Task: estimate the DFT (LDA) result for As at the Ti position in titanium disilicide (No. 153) (sublattice concentration 1/9) (remark: doubtful: it includes the strain energy of another functional's geometry).
Answer: substitution energy 3.90 eV

Task: estimate the DFT-r2SCAN result for Fe at the In position (6-fold site) in intermetallic Pt2In3 (No. 164) (sublattice concentration 1/18) (remark: doubtful).
Answer: substitution energy 1.02 eV

Q: What does DFT-r2SCAN give for As at the Sn position (site 2 of 2) in Ca9Sn3O2 (calcium tin oxide) (No. 164) (sublattice concentration 1/6)?
A: The substitution energy is 0.04 eV.

Task: estimate the PET-OMat-S (machine-learned potential) result for As at the Sn position (site 2 of 8) in ordered Sn0.5Ge0.1875Si0.3125 (No. 6) (sublattice concentration 1/16).
Answer: substitution energy -0.04 eV

Task: estimate the MACE-MPA-0+D3(BJ) (machine-learned potential) result for S at the Cl position in CsMgTlCl6 (cesium magnesium thallium chloride) (No. 149) (sublattice concentration 1/18).
Answer: substitution energy 2.24 eV

Q: What does DFT-HSE06 give for Cr at the Al position in AlTi2C MAX phase (No. 194) (sublattice concentration 1/8)?
A: The substitution energy is 1.94 eV.

Q: What does r2SCAN+SOC give for a substitutional Mg dopant in rhombohedral antimony (sublattice concentration 1/32) (remark: doubtful: it includes the strain energy of another functional's geometry)?
A: The substitution energy is -0.11 eV.

Q: What does DFT-PBEsol give for Y at the Ba position in Ba2SrTi3O9 (barium strontium titanium oxide) (No. 8) (sublattice concentration 1/4)?
A: The substitution energy is -0.43 eV.

Task: estimate the DFT-HSE06 result for Ga at the Pt position (site 1 of 3) in PtPdSi (platinum palladium silicide) (No. 6) (sublattice concentration 1/12).
Answer: substitution energy 2.15 eV

Q: What does DFT-PBEsol give for Ag at the Rh position (next to 1 Co and 6 La) in intermetallic La6Rh2CoPt (No. 146) (sublattice concentration 1/8)?
A: The substitution energy is 1.42 eV.

Q: What does DFT-r2SCAN give for Pt at the Rh position in L21 SnCuRh2 (sublattice concentration 1/16)?
A: The substitution energy is -0.06 eV.

Task: estimate the DFT-HSE06 result for Se at the C position in ZnTi3CN (No. 164) (sublattice concentration 1/8).
Answer: substitution energy 2.45 eV

Task: estimate the SevenNet-l3i5 (machine-learned potential) result for Sn at the As position in ordered Cs1.5Li1.5As (No. 166) (sublattice concentration 1/8).
Answer: substitution energy 1.54 eV

Q: What does DFT-HSE06 give for Bi at the Sn position (next to 1 Ge, 2 Si and 1 Sn) in ordered Sn0.4Ge0.2Si0.4 (No. 2) (sublattice concentration 1/12) (remark: doubtful: it includes the strain energy of another functional's geometry)?
A: The substitution energy is 1.07 eV.

Q: What does rVV10 give for Ti at the Ru position in intermetallic Ru2Al3 (No. 139) (sublattice concentration 1/10) (remark: doubtful: it includes the strain energy of another functional's geometry)?
A: The substitution energy is 0.94 eV.

Task: estimate the MACE-MPA-0 (machine-learned potential) result for Mg at the Ni position in NiCu2AsS4 (No. 121) (sublattice concentration 1/4).
Answer: substitution energy -1.83 eV

Q: What does rVV10 give for As at the Se position (site 4 of 5) in VMo3S3Se5 (No. 156) (sublattice concentration 1/15)?
A: The substitution energy is 1.42 eV.

Task: estimate the MS-PBEl result for Re at the Nb position in cubic perovskite NbBaO3 (sublattice concentration 1/8) (remark: doubtful: it includes the strain energy of another functional's geometry).
Answer: substitution energy 4.11 eV

Task: estimate the AM05 result for Al substituting for Mg in D019 Mg3Y (P63/mmc) (1 in 18) (remark: doubtful: it includes the strain energy of another functional's geometry).
Answer: substitution energy -0.44 eV

Task: estimate the DFT-PBEsol result for Y at the Hf position (next to 2 S, 2 Se and 2 Te) in Hf2S2SeTe (No. 6) (sublattice concentration 1/8) (remark: doubtful: it includes the strain energy of another functional's geometry).
Answer: substitution energy -0.38 eV

Task: estimate the DFT-r2SCAN result for Zr substituting for Sc in Sc2NbSi2 (P4/mbm) (1 in 12).
Answer: substitution energy -0.47 eV

Task: estimate the MACE-MPA-0 (machine-learned potential) result for W substituting for Ge (site 2 of 2) in GeS2 (Fdd2) (1 in 12) (remark: doubtful: it relaxed to a cell whose proportions differ from the given one's by over 8%).
Answer: substitution energy 0.35 eV

Q: What does optB86b-vdW give for Pb substituting for Mo in Mo2C (P-31m) (1 in 18) (remark: doubtful: it includes the strain energy of another functional's geometry)?
A: The substitution energy is 4.21 eV.

Q: What does DFT-r2SCAN give for O at the P position in Zr5Pb3P (zirconium lead phosphide) (No. 193) (sublattice concentration 1/4)?
A: The substitution energy is -1.53 eV.